fluorite-type CuAl₂ (No. 225), (110)-oriented surface, 8.1-Å-thick slab
functional: DFT (PBEsol)
WF: 4.67 eV